{"formula": "Ba3WO6", "sg": "R-3", "xc": "r²SCAN", "ω_LO,max [cm⁻¹]": 642}
{"formula": "Al4CO4", "sg": "Cmc2_1, orthorhombic", "xc": "r²SCAN", "ω_LO,max [cm⁻¹]": 954}
{"formula": "Ca2LaTaO6", "sg": "Pc", "xc": "r²SCAN", "ω_LO,max [cm⁻¹]": 755}
{"formula": "distorted trirutile Ta2CrO6", "xc": "r2SCAN+U and HSE06", "ω_LO,max [cm⁻¹]": 880}
{"formula": "Rb2Bi2Se3O9F2", "sg": "Cm, monoclinic", "xc": "r²SCAN", "ω_LO,max [cm⁻¹]": 830}
{"formula": "K2Mn(SO4)2·2H2O", "sg": "P-1, triclinic", "xc": "r2SCAN+U and HSE06", "ω_LO,max [cm⁻¹]": 3626}
{"formula": "alpha-Bi2O3", "sg": "P2_1/c, monoclinic", "xc": "r²SCAN", "ω_LO,max [cm⁻¹]": 568}
{"formula": "La2OSeF2", "sg": "R-3m, rhombohedral", "xc": "r²SCAN", "ω_LO,max [cm⁻¹]": 536}
{"formula": "TiAl2Cl8", "sg": "C2/c, monoclinic", "xc": "r2SCAN+U+rVV10 and HSE06", "ω_LO,max [cm⁻¹]": 572}
{"formula": "CsMnCl3", "sg": "R-3m", "xc": "r2SCAN+U+rVV10 and HSE06", "ω_LO,max [cm⁻¹]": 300}
{"formula": "CaNb2O21P6", "sg": "C2/m, monoclinic", "xc": "r²SCAN", "ω_LO,max [cm⁻¹]": 1330}
{"formula": "InAuTi", "sg": "F-43m, cubic", "xc": "r²SCAN", "ω_LO,max [cm⁻¹]": 213}
{"formula": "ErAl3B4O12", "sg": "R32, rhombohedral", "xc": "r²SCAN", "ω_LO,max [cm⁻¹]": 1467}
{"formula": "G-La2Si2O7", "sg": "P21/c", "xc": "r²SCAN", "ω_LO,max [cm⁻¹]": 1123}
{"formula": "olivine-type Ca2GeO4", "xc": "r²SCAN", "ω_LO,max [cm⁻¹]": 810}
{"formula": "Bi2CaO6", "sg": "P-31m, trigonal", "xc": "r²SCAN", "ω_LO,max [cm⁻¹]": 595}